Computed values

[SCAN] Ti4Mn3Fe (I4/mmm), I4/mmm order with 42% unlike pairs: near-Fermi-level density of states (DOS, window half-width ≈ 0.4 eV) = 1.067 states/eV per atom
[DFT (PBEsol)] Hf4CN3 (C2/c), +3% shear strain between [010] and [100]: near-Fermi-level density of states (DOS, window half-width ≈ 0.4 eV) = 0.260 states/eV per atom, elastic strain energy = 5.838 meV atom⁻¹, tangential stress = 5.343 GPa
[vdW-DF-cx] Cu2GeSe3 (Fdd2): near-Fermi-level density of states (DOS, window half-width ≈ 0.4 eV) = 0.178 states/eV per atom
[rMGGAC] 4Hb-TaS2 (P63/mmc), +1.5% uniaxial strain along [1-100]: near-Fermi-level density of states (DOS, window half-width ≈ 0.4 eV) = 0.513 states/eV per atom
[HSE06 hybrid DFT] Ir2Rh4Al3Ge3 (Pmmm): near-Fermi-level density of states (DOS, window half-width ≈ 0.4 eV) = 0.227 states/eV per atom
[HSE12] In4Al2N5As (P3m1): near-Fermi-level density of states (DOS, window half-width ≈ 0.4 eV) = 0.083 states/eV per atom
[DFT (PBEsol)] GaInCu2Pt4 (P4/mmm): near-Fermi-level density of states (DOS, window half-width ≈ 0.4 eV) = 0.292 states/eV per atom
[r2SCAN meta-GGA] tetragonal TiBe12: near-Fermi-level density of states (DOS, window half-width ≈ 0.4 eV) = 0.199 states/eV per atom